First-principles data

ZrGeO4(010) surface (Cmmm, No. 65), slab thickness = 6.7 Å
functional: PBE
ionization potential: 7.6 eV

CoFe(010) surface (Cmmm, No. 65), slab thickness = 8.0 Å
functional: PBEsol
work function: 5.1 eV

W2Co2BAs (Pmn2_1, No. 31)
functional: MACE-MPA-0 (machine-learned potential)
volume: 12 Å³/atom

MoSTe (Cm), sheet, 1 layer
functional: rVV10
remark: doubtful
electron affinity: 4.3 eV

GeSi5(11-20) surface (P3m1, No. 156), d_slab = 7.8 Å, hydrogen termination
functional: PBE
surface energy relative to the bulk and H2 molecules: 0.158 J/m²

wurtzite CdTe(10-10) surface (P6_3mc, No. 186), slab thickness = 4.0 Å
functional: HSE06@PBE
ionization potential: 5.8 eV
experimental value: CdTe (F-43m): ionisation energy = 5.7 eV

ordered Hf0.5Zr0.5SiO4 (I-4m2, No. 119)
functional: HSE06@PBE
theoretical widest gap near the Fermi level: 6.956 eV
theoretical gap between filled and empty levels: 6.956 eV

NiCoB2 (P2_1/m, No. 11)
functional: r²SCAN
formation energy: -0.3 eV/atom

GeSnO4 (P21/c), (001) surface, 5.1 Å film
functional: rigid-ion Morse (force field)
surface energy: 1.9 J/m2

zinc-blende HfC(110) surface, slab thickness = 3.6 Å
functional: PBE
theoretical band gap: 0.6 eV

Al4As2PSb (Pm)
functional: PET-OMAD-S (machine-learned potential)
bulk modulus: 65 GPa

rutile VO2(100) surface, slab thickness = 13.7 Å
functional: PBE
surface energy: 0.4 J/m2

Mg9Te8S (R3m, No. 160), large pair separation
functional: HSE06@PBE
theoretical widest gap near the Fermi level: 3.119 eV
theoretical gap between filled and empty levels: 3.119 eV

TiSiC2(11-20) surface (P6_3mc, No. 186), slab thickness = 6.4 Å
functional: RPBE
remark: doubtful: it includes the strain energy of another functional's geometry
surface energy: 1.7 J/m2

ordered In0.75Ga0.25Se (Cm, No. 8)
functional: HSE06@PBE
theoretical band gap: 0.9 eV

Ga7AlN2P6 (R3m)
functional: PBE
theoretical gap between filled and empty levels: 0.000 eV

TiMoSeTe3 (P3m1, No. 156)
functional: rev-vdW-DF2
density of states within about 0.4 eV of the Fermi level: 0.446 states/eV per atom

ordered In0.5Ga0.5Se (R3m, No. 160)
functional: PBE+D3(BJ)
lowest optical phonon at the zone centre (negative if imaginary): 45.99 cm⁻¹

MgCu2TiO4 (C2/m, No. 12)
functional: PBE
theoretical band gap: 0.9 eV

GaAlS3(001) surface (C2/m, No. 12), slab thickness = 13.8 Å
functional: HSE06@PBE
ionization potential: 7.2 eV

In4Ga2PNAs4 (C222, No. 21)
functional: PET-MAD-S 1.6 (machine-learned potential)
formation energy: -0.3 eV/atom

Si6Ge5Sn (P3m1, No. 156), v_Si⁰ center (site 4 of 6), 36-atom host supercell
functional: PBEsol
remark: doubtful: the moment doesn't fit the electron count, so bands are partly filled on this k-mesh
net spin moment of the cell: 0.666 μB
largest spin moment on one atom: 0.111 μB

TaNbCN (P3m1, No. 156), O_i⁰ center, 36-atom supercell, elemental reference states
functional: MACE-MPA-0 (machine-learned potential)
formation energy: 0.4 eV

Mg7Ge7C2N12 (P-1, No. 2), closely spaced impurity pair
functional: PBE
remark: doubtful: it includes the strain energy of another functional's geometry
interaction energy of the pair (negative for attraction): -0.585 eV